Computed values

| Compound | Symmetry | Case | Functional | Remark | Result |
|---|---|---|---|---|---|
| methylated a-SiO2 slab modeling SiOCH, bearing 2.8 Si-CH3 groups and 1.4 OH groups per nm² | - | reaction BuSH → SBu* + H* (by S-H scission, opening one of the surface's Si-O bonds; BuSH = butanethiol), 1.45 nm² cell, gas at 10 Pa | transition-state theory on HSE06-D3(BJ)//r2SCAN+rVV10 | r2SCAN+rVV10 missed its lab check on sticking probabilities; one patch of a glass that a learned potential made; the slab may have a lower form | Arrhenius activation energy referenced to the adsorbed state at 250 °C 1.38 eV; log10 of the forward rate constant from the adsorbed state (s⁻¹) at 250 °C -1.7; log10 of the rate constant of the reverse reaction in s⁻¹ at 250 °C 3.2; log10 of the forward rate per site in s⁻¹ at 250 °C, ignoring the reverse reaction -6.9 |
| titanium silicide TiSi2 | Cmcm | F on the Ti site (FTi) | PBEsol + defect scattering theory | not checked against measurements; a host atom left its site as it relaxed | average residual resistivity per at.% over crystal directions, dilute limit 89.7 μΩ cm per at.% |